{"compound": "porous organosilicate glass (SiCOH) with two methyl groups to three Si (modelled as Si27C18O45H54)", "system": "reaction Si-CH3 + HF → Si-F + CH4 of one molecule with one Si-CH3 bond, at one 1.83 Å bond picked as typical, with the attacked Si bonded to 3 O and 1 C, and the leaving C to 3 H and 1 Si at angles of 110°, 110° and 112° to the bond", "method": "PBE0-D3(BJ) on r²SCAN+rVV10 geometries", "remark": "not checked against measurements; the glass is a bond-switching model", "E(pre-reaction complex) − E(empty glass) − E(free molecule) [eV]": -0.39}
{"compound": "amorphous SiCN:H dielectric whose H atomic fraction is 39% (represented by Si36N22C28H54)", "system": "reaction Si-C + H2 → Si-H + H-C of one molecule with one Si-C bond, at a representative 1.89 Å Si–C bond, with the attacked Si coordinated by 1 N and 3 C, and the leaving C by 4 Si at 89°, 104° and 132° to that bond", "method": "rev-vdW-DF2 on r²SCAN+rVV10 geometries", "remark": "not checked against measurements; the glass is a bond-switching model", "E(pre-reaction complex) − E(empty glass) − E(free molecule) [eV]": 0.11}
{"compound": "SiO2 in the amorphous state", "system": "reaction Si-O + HF → Si-F + H-O of one molecule with one Si-O bond, one typical bond, r = 1.63 Å, θ(Si–O–Si) = 128°, nearest neighbors of attacked Si: 4 O, of leaving O: 2 Si", "method": "rev-vdW-DF2 on r²SCAN+rVV10 geometries", "remark": "not checked against measurements; a learned potential made the glass", "E(pre-reaction complex) − E(empty glass) − E(free molecule) [eV]": -0.35}